Simulation summary

Compound, Case, Method, Remark, ΔE_f (charge -1) [eV]
an O vacancy holding one H in amorphous In-Sn-Zn oxide (In:Sn:Zn = 1:1:1), "mean over sites, Fermi level at the conduction band minimum, against ½O2 and ½H2", DFT-HSE06, "a learned potential made the glass; not checked against measurements; some of its traps are shallow in r2SCAN, and may ionise in a larger cell; at some sites another trap is over 1 eV lower", 4.71